Simulation summary

| compound | space group | system | theory | remark | result |
|---|---|---|---|---|---|
| Sc4N3F3 | C2, monoclinic | uniaxial strain ε = +1% along [100] | GGA-PBE | - | harmonic average of the effective mass of holes over crystal directions 2.286 m₀ |
| Sc2In3GaN6 | Cm | +2.4% biaxial strain in the (001) plane, other dimensions held | GGA-PBEsol | - | harmonic average of the effective mass of holes over crystal directions 0.686 m₀; avg. in-plane stress (+ = tension) 9.511 GPa |
| Sb2S3 | C2/m | -3% uniaxial strain along [100] | revPBE+D3(BJ) | doubtful: the k-points may have missed a band edge, or a crossing of bands | harmonic average of the effective mass of holes over crystal directions 0.234 m₀ |
| GaAlN2 | P3m1 | - | GLLB-SC | - | harmonic average of the effective mass of holes over crystal directions 0.664 m₀ |
| ZrPtS4 | P2/m, monoclinic | - | r²SCAN | - | harmonic average of the effective mass of holes over crystal directions 0.538 m₀ |
| PbSrZr2O6 | P4/mmm, tetragonal | - | r²SCAN | doubtful | harmonic average of the effective mass of holes over crystal directions 1.512 m₀ |
| GeSi5C6 | P3m1, trigonal | uniaxial strain ε = -3% along [11-20] | LDA | - | harmonic average of the effective mass of holes over crystal directions 0.580 m₀; strain energy Es 14.35 meV atom⁻¹; uniaxial stress (tension positive) -14.84 GPa |
| Au4OS | P-43m, cubic | - | revPBE | - | harmonic average of the effective mass of holes over crystal directions 0.291 m₀ |